| formula | space group | system | theory | remark | result |
|---|---|---|---|---|---|
| rock-salt magnesium oxide | - | substitutional arsenic on the oxygen site, charge state +1, 2 unpaired electrons, free-carrier scattering neglected | r²SCAN + T-matrix and Boltzmann transport | this method missed its lab check on dopants that give free carriers; the defect's scattering is probably a little low; leaves out scattering by the defect's spin or reorientation | lattice thermal conductivity (LTC) with 1 × 10^17 defects/cm^3 at T = 300 K 53.7 W m-1 K-1; lattice thermal conductivity (LTC) with 1 × 10^18 defects/cm^3 at T = 300 K 53.3 W m-1 K-1; kL (300 K, defect conc. 1e19 cm⁻³) 49.5 W m-1 K-1; 300 K lattice thermal conductivity at a defect density of 1E20 cm-3 33.6 W m-1 K-1; κph (T = 300 K, n_def = 1 × 10²¹ cm⁻³) 13.6 W m-1 K-1 |
| amorphous SiO2 with 4.1 OH per nm² | - | TaCl5 adsorbed on a full inhibitor layer of (dimethylamino)trimethylsilane (bound by SiMe3(NMe2) + H* → SiC3H9* + C2H7N; 2.8 per nm²), less one molecule per cell,, 1.45 nm² cell | r²SCAN+rVV10 | not checked against measurements; one patch of a glass that a learned potential made; the slab has a lower form | adsorption energy for molecular (undissociated) adsorption, negative if favourable -0.85 eV |
| the aqueous cleavage of the Si-F bond of Si(SiH3)3-F (a cluster model of silicon after a halogen's etch) by water (helped by NH3) | - | 3 further explicit waters, etchant at 1 mol/L, associative path | ωB97M-V/C-PCM//B3LYP-D4 | this method missed its lab check | free energy of activation ΔG_act (25 °C, max. rise from reactants or any prior minimum) 37.1 kJ mol⁻¹; per-bond log10 TST rate (rate in s⁻¹) for 1 M etchant at T = 25 °C 6.3 |
| HF on hydroxylated h-La2O3(0001) (10.0 OH/nm²) | - | coverage 0.83 per nm², reacted: split into F (on La) and H (on O), 1 F-H bond opened | HSE06-D3//r²SCAN+rVV10 | not checked against measurements; one of several forms of this termination; the surface is metastable, as it has a lower form; other products may be lower | reactive adsorption energy from the gas (negative if exothermic) -1.67 eV |
| gas-phase ion-pair formation e⁻ + Ti(C5Me5)(OMe)3 → Ti(OMe)3⁺ + C5Me5⁻ + e⁻ | - | - | r²SCAN-D4//ωB97X-D3(BJ) | not checked against measurements | 0 K thermochemical limit for the reaction 8.21 eV |
| bare Cu(111) slab | - | reaction Hf(NEtMe)4 → Hf(NEtMe)3* + NEtMe* (Hf(NEtMe)4 = tetrakis(ethylmethylamido)hafnium) at a full inhibitor layer of ethanol (bound by EtOH → C2H5O* + ½ H2; 4.7 per nm²), 1.48 nm² surface unit cell | rev-vdW-DF2//r²SCAN+rVV10 | not checked against measurements; from a constrained structure, not a true saddle; the inhibitors move aside, over an unknown barrier | apparent activation energy relative to the separated reactants 0.54 eV; activation barrier from the adsorbed state 1.17 eV; shift of the transition-state energy by the inhibitor, inhibited less uninhibited surface, each at its best site 1.40 eV |
| amorphous HfSiO4 | - | reaction Si-O + H2 → Si-H + H-O of one molecule with one Si-O bond, at one 1.62 Å bond picked for a low transition state, with the attacked Si bonded to 4 O, and the leaving O to 1 Si and 2 Hf at angles of 98° and 155° to the bond, in the product | r²SCAN+rVV10 | a learned potential made the glass; other bonds change too; the attacked bond doesn't fully break | d(Si–O) between the attacked and leaving atoms 1.71 Å; distance of the molecule's attacking hydrogen atom from the attacked silicon atom 1.58 Å; distance between the molecule's attacking and transferred hydrogen atoms 1.90 Å; leaving O–transferred H separation 0.98 Å |
| gaseous SiBr3CH3 | - | 10 Pa in 100 Pa of N2 | unimolecular rate theory on CCSD(T)//PBE0-D3(BJ) | the same calculation in ωB97M-V missed its lab check on main-group rates | log10 of the total unimolecular decomposition rate constant in s⁻¹ at 100 °C, one-step channels -32.2; log10 of the total unimolecular decomposition rate constant in s⁻¹ at 200 °C, one-step channels -22.3; log10 of the total unimolecular decomposition rate constant in s⁻¹ at 300 °C, one-step channels -15.6; log10 of the total unimolecular decomposition rate constant in s⁻¹ at 400 °C, one-step channels -10.7; T_dec (total one-step unimolecular decomposition rate = 0.01 s⁻¹) 715 °C |
| gaseous Ru(CO)4(NH3)⁺ | - | cation of: amminetetracarbonylruthenium | ωB97M-V//ωB97X-D3(BJ) | - | lowest-energy spin multiplicity 2 |
| amorphous HfO2 with 6.7 OH/nm² | - | (cyclopentadienyl)trimethoxohafnium adsorbed on a full inhibitor layer of bis(dimethylamino)dimethylsilane (bound by SiMe2(NMe2)2 + H* → SiC4H12N* + C2H7N; 1.7 per nm²), 1.19 nm² supercell, gas pressure 10 Pa | transition-state theory on HSE06-D3(BJ)//r²SCAN+rVV10 | not checked against measurements; one patch of a glass that a learned potential made; with estimated vibrations | log10 of the equilibrium fractional coverage of the molecular (non-dissociated) precursor state at 250 °C, ignoring its reactions -6.2 |
| splitting of the SiHF-Si bond by OH⁻ at a (100)-type edge atom of a water-solvated ten-atom silicon cage with dangling bonds saturated by hydrogen | - | microsolvated by 3 extra waters, 1 mol/L etchant, associative route | PBE0-D3(BJ)/SMD//B3LYP-D4 | this method missed its lab check | reactant-complex free energy at 25 °C, referenced to the free reactants 47.1 kJ mol⁻¹; Gibbs free energy of the first intermediate (adduct) relative to the separated reactants at 25 °C -20.3 kJ mol⁻¹; relative free energy of the bond-cleaved second intermediate bearing a new group on its center (25 °C, sum of isolated reactants set to zero) -15.7 kJ mol⁻¹; ΔG‡ for H transfer via TS3 measured from the separated reactants at 25 °C -7.0 kJ mol⁻¹; ΔGPC relative to isolated reactants (T = 25 °C) -76.9 kJ mol⁻¹ |
| electron-impact cracking of AsHI gas to AsI⁺ + H + 2e⁻ | - | - | ωB97M-V//ωB97X-D3(BJ) | not checked against measurements | 0 K thermochemical limit for the reaction 11.18 eV |
| amorphous TiO2 with 4.1 OH per nm² | - | reaction Mo(cht)(CO)3 → Mo(cht)(CO)2* + CO (Mo(cht)(CO)3 = tricarbonyl(cycloheptatriene)molybdenum), 1.46 nm² cell | r²SCAN+rVV10 | one patch of a glass that a learned potential made | transition-state Bader charge of the reacting O atom -1.22 e; transition-state Bader charge of the reacting Mo atom 1.44 e; transition-state Bader charge of the reacting C atom 1.08 e |
| BH3* → BH2* + H* on Mo(110) precovered with 23.2 B/nm² | - | 1.12 nm² surface supercell | rev-vdW-DF2 | this method missed its lab check on clean surfaces' barriers | ETS − EIS, with the adsorbed reactant as initial state 0.11 eV; transition-state energy referenced to the vapor-phase reactant -1.89 eV; ΔETS relative to the clean surface (gas-phase reference for both) 0.68 eV |
| C | Fd-3m | N on C's site next to a vacancy of C, in its lowest form at each charge | r²SCAN | - | lowest principal value of the elastic dipole tensor for q = -1, EF = E_VBM (positive = expansive) -4.1 eV; intermediate principal value of the force dipole tensor (elastic dipole, positive for dilation of the crystal) in the -1 charge state, EF at the valence band top -4.1 eV; maximum eigenvalue of the elastic dipole tensor Pij for q = -1 and EF = E_VBM (positive = expansive) 7.9 eV |
| reaction 3 Ir(acac)3(g) + 7/2 H2(g) + 5 SiH4(g) → Ir3Si5(s) + 9 CH3CHCH2(g) + 9 CH2CO(g) + 9 H2O(g) | - | acac: acetylacetonate | optB88-vdW//rev-vdW-DF2 | this method missed its lab check, putting depositions too far uphill | reaction energy without zero-point or thermal corrections 4.02 eV; reaction Gibbs energy at 200 °C with all gaseous species at partial pressures of 1 bar -9.21 eV; reaction Gibbs energy at 300 °C with all gaseous species at partial pressures of 1 bar -12.04 eV; reaction Gibbs energy at 400 °C with all gaseous species at partial pressures of 1 bar -14.82 eV |
| Cl segregated to the Ir(111)/Ru(0001) coherent interface | - | replacing one Ir atom 3.3 Å from the interface, one solute per 0.77 nm², 1:1 commensurate surface cells, twist angle 0°, in-plane strains of 0.5% and 0.5% in Ru | r²SCAN | not checked against measurements; an idealized interface, with no sites tried inside the Ru | segregation energy ΔE_seg from a bulk Ir substitutional site (negative if bound) -0.14 eV |
| hexagonal YRh5 | P6/mmm | r2SCAN-optimized geometry | r²SCAN | - | ρ₀λ product along a (constant mean free path approximation) 8.62 ×10⁻¹⁶ Ω m²; c-axis ρ₀λ figure of merit in the constant-mean-free-path approximation 5.45 ×10⁻¹⁶ Ω m²; ρλ product (constant mean free path, from the direction-averaged conductivity) 7.22 ×10⁻¹⁶ Ω m² |
| zinc-blende SiGe | - | native germanium interstitial, an ordered alloy, charge +1, spin 1/2, about Cs symmetry, nucleus: Ge with 3 Si at 2.39 to 2.42 Å and 1 Ge at 2.48 Å, 3.19 Å from the atom with the most spin | r²SCAN on HSE06 geometries | this charge is never the stable one; the isotropic part lacks core polarization | a_iso(⁷³Ge) -18.8 MHz; ⁷³Ge axial hyperfine parameter b (defined by A∥ = a + 2b) -1.19 MHz |
| amorphous InGaZnO4 cooled from the melt at 270 K/ps | - | Ga atom (neighbours O at 1.87, 1.90, 1.94 and 2.04 Å; H at 1.70 Å; nearest metal Ga at 3.04 Å; 1.7 Å from the defect) at an O vacancy holding two H (charge 0; as two H on metals; the missing O was bonded to 2 In and 2 Ga; nearest metals Ga at 1.8 Å, In at 2.1 Å, Ga at 2.4 Å, In at 2.5 Å and In at 3.6 Å) | r²SCAN ΔSCF | not checked against measurements; a learned potential made the glass | Ga 2p core-level binding energy shift relative to the Ga average in the defect-free film 0.24 eV |
| Pt3 cluster adsorbed on the bare (100) surface of distorted cubic TaN | - | most stable structure located, not reacted with the substrate | r²SCAN+rVV10 | this method missed its lab check; the program warned about an electronic state; the slab's magnetism may be an artefact; a soft, vacancy-free slab, unlike the real crystal | per-atom dissociation energy of the supported cluster into isolated adatoms 0.55 eV |
| CHNH2* → CHNH* + H* on Co/Si-terminated CoSi2(110) | - | - | rev-vdW-DF2 | - | nitrogen-hydrogen distance in the activated complex (bond being broken) 1.50 Å; imaginary frequency of the transition state (magnitude, rigid slab) 1265 cm^-1; net charge on the adsorbate at the saddle point (Bader partitioning) -1.27 e; ZPE correction to the forward barrier -0.23 eV |
| wurtzite AlN with 4.17% Si on the cation sublattice and 4.17% C on the anion sublattice | - | zero stress, single Al46Si2C2N46 SQS, monodomain state | r²SCAN | the same calculation in r2SCAN+rVV10 missed its lab check | d33 4.9 pm/V; d31 -2.0 pm/V; d15 -2.3 pm/V; effective thin-film piezoelectric constant d33,f, clamped in plane, along c 3.83 pm/V |
| the reaction PtCl2(CO)2* → PtCl2(CO)* + CO* on Si-terminated PtSi(011) (axes b < a < c) | - | - | harmonic transition-state theory on r²SCAN+rVV10//rev-vdW-DF2 | the same calculation in rev-vdW-DF2 missed its lab check on barriers; a pose with a barely broken bond is lower; it probably has a faster way to split; only an estimate, as no saddle converged | log₁₀ of the forward rate constant kf (s⁻¹) at 200 °C 12.2; log₁₀ of the forward rate constant kf (s⁻¹) at 300 °C 12.3; log₁₀ of the forward rate constant kf (s⁻¹) at 400 °C 12.4 |